substitutional fluorine impurity (F_O) in amorphous In-Ga-Zn-O of composition In:Ga:Zn = 2:1:1, oxygen position formerly bound to one gallium (1.87 Å) and two indium atoms (2.10, 2.25 Å)
functional: HSE06 (relaxed in HSE06)
remark: a learned potential made the glass; not checked against measurements; one site in one model
reaction energy for filling the oxygen vacancy with ½F₂ (charge state 0 → +1, Fermi level at the CBM, negative if favorable): -4.59 eV
reaction energy for filling the oxygen vacancy with ½F₂ (charge state +2 → +1, Fermi level at the CBM, negative if favorable): -4.39 eV